Calculated properties

| Formula | Space group | Case | Method | Result |
|---|---|---|---|---|
| MnRa₂S₃ | #62 | - | r2SCAN+rVV10 | largest atomic moment 4.12 μB; magnetisation 0.00 T; lead of parallel spins over the best other order -40 meV per magnetic atom |
| Pd3B | Pnma | (031) surface | r2SCAN | surface energy 1.50 J/m² |
| Sn₂MnO₆ | #136 | - | Boltzmann equation in r2SCAN+U | share of the lattice thermal conductivity that is tunnelling between modes at 300 K by the Boltzmann equation in r2SCAN+U 1.01 %; mean width of the phonons, as a share of their frequency, in r2SCAN+U at 300 K 0.8 % |
| In₃AgAs₂Se₂ | #115 | - | r2SCAN+rVV10 | shear modulus 18 GPa; Young's modulus 50 GPa |
| InScS₃ | #141 | - | HSE06 | computed least direct gap 2.43 eV |
| AlInSeS₂ | #169 | - | r2SCAN+rVV10 | computed Kane energy of the transition across the least direct gap 0.86 eV |
| TaTmSr₂O₆ | #44 | - | HSE06 with independent particles | Abbe number on HSE06's bands 39.5; electronic permittivity by independent particles on HSE06's bands 3.67; absorption coefficient at 193 nm on HSE06's bands 26.70 per μm |
| VAuO₄ | #2 | - | Boltzmann equation in r2SCAN+U | share of the lattice thermal conductivity that is tunnelling between modes at 300 K by the Boltzmann equation in r2SCAN+U 2.52 %; ratio of the best direction's lattice thermal conductivity to the worst's at 300 K by the Boltzmann equation in r2SCAN+U 3.25; lattice thermal conductivity in its worst direction at 300 K by the Boltzmann equation in r2SCAN+U 4.03 W/(m K); mean width of the phonons, as a share of their frequency, at 300 K by the Boltzmann equation in r2SCAN+U 1.83 %; mean lattice thermal conductivity at 300 K by the Boltzmann equation in r2SCAN+U 9.71 W/(m K); mean lattice thermal conductivity in r2SCAN+U at 300 K in grains of 50 nm 4.4 W/(m K) |
| ScAsTe | Pnma | - | Boltzmann equation in the hybrid HSE06 | share of the lattice thermal conductivity that is tunnelling between modes at 300 K by the Boltzmann equation in HSE06 3.23 %; ratio of the lattice thermal conductivity in HSE06 at 300 K in the best direction to that in the worst 1.59; lattice thermal conductivity in HSE06 at 300 K in the worst direction 4.07 W/(m K); mean width of the phonons, as a share of their frequency, in HSE06 at 300 K 1.0 %; mean lattice thermal conductivity at 300 K by the Boltzmann equation in HSE06 5.12 W/(m K) |
| CuNiSc (130) surface | #63 | spin-restricted | r2SCAN | surface energy 1.51 J/m² |
| BeZn₂MgO₄ | #31 | temperature: 300 | Boltzmann equation in PET-MAD, on a structure that the potential relaxed and DFT didn't | share of the lattice thermal conductivity that is tunnelling between modes at 300 K by the Boltzmann equation in a learned potential 1.00 %; share of the heat-carrying phonons' scattering that is by four-phonon collisions at 300 K by the Boltzmann equation in a learned potential 4.0 %; free path beyond which half of the heat is carried at 300 K by the Boltzmann equation in a learned potential 126.2 nm; lattice thermal conductivity along a at 300 K by the Boltzmann equation in a learned potential 22.07 W/(m K); lattice thermal conductivity along b at 300 K by the Boltzmann equation in a learned potential 19.03 W/(m K); lattice thermal conductivity along c at 300 K by the Boltzmann equation in a learned potential 22.88 W/(m K) |
| W₁₃Ti₃ (001) surface | #38 | - | r2SCAN | surface energy 3.20 J/m² |
| AuSr₂Sb (111) surface | #225 | - | r2SCAN+rVV10 | surface energy 0.65 J/m² |
| Ta₄GeB | #124 | - | r2SCAN | volume 15.1 Å³ per atom |
| pyrite-type NiAs₂ | #205 | - | r2SCAN | shear modulus 75 GPa; Young's modulus 187 GPa |
| Sb₄PTe₇ | #164 | - | rev-vdW-DF2 | formation energy -0.02 eV per atom |